According to LAK, Cd2PPbSb3Sn in P1, no. 1 (remark: doubtful: it includes the strain energy of another functional's geometry) has an E_mix (ref. Cd2Sn2PSb3 and Cd2Pb2PSb3, both C2) of -0.427 meV/atom.